DFT-r2SCAN gives TiNb4Be2Si in I4/mcm a total magnetic moment per atom of 0.0 μ_B/atom.
r²SCAN+rVV10 predicts that tetragonal Cs3NiO4 in I-42m has a mean atomic volume of 23 Å³ per atom.
DFT-r2SCAN predicts that tetragonal Fe2Ga5 in P4/mbm has a formation energy per atom of 0.0 eV per atom.
DFT-HSE06 predicts that orthorhombic CaLa2S4 in Pbam has a calculated band gap E_g of 2.2 eV. As measured, CaLa2S4 (Th3P4 type, I-43d) has a band gap of 2.7 eV (powder).
r²SCANh predicts that monoclinic Hg4SiS6 in Cc has a calculated band gap E_g of 1.3 eV.
DFT-HSE06 predicts that MgBeO2 in Cmc21 has a calculated band gap E_g of 6.8 eV.
DFT-HSE06 predicts that tetragonal BaSmFe2O5 in P4/mmm (remark: 4f levels left out) has a calculated band gap E_g of 1.6 eV.
DFT-PBE gives Li2TiSiO5 in P4/nmm a mass density of 3.00 g cm⁻³, a formation energy ΔE_cp relative to the most competing phases of -10 meV atom⁻¹ and a cohesive energy of 5.90 eV per atom.
DFT-r2SCAN predicts that orthorhombic Y4Rh4Si7 in Cmcm has a formation energy per atom of -1.0 eV per atom.
DFT-PBE predicts that O3-KCrS2 has a total magnetic moment per atom of 0.8 μ_B/atom.
DFT-r2SCAN predicts that NdZn3 in Pnma (remark: 4f moments left out) has a total magnetic moment per atom of 0.0 μ_B/atom.
DFT-r2SCAN gives BaThO3 in Imma a mass density of 7.56 g cm⁻³ and a cohesive energy of 6.90 eV per atom. In experiments on BaThO3 (cubic perovskite, Pm-3m), the density is 7.63 g/cm³ (theoretical density).